DFT results

Compound & Space group & Functional & net magnetization [μB/atom] \\
\hline
ZnPtAsO6 & No. 163 & r2SCAN & 0.1 \\
Ba2ScMoO6 & No. 136 & r²SCAN+U & 0.1 \\
Y2BiOsO8 & Cmmm & r2SCAN & 0.1 \\
V2MoSi6 & No. 21 & r2SCAN & 0.0 \\